First-principles data

## CS$_2$ [Pa-3]
r2SCAN+D3(BJ) results
calculated smallest direct gap: 3.506 eV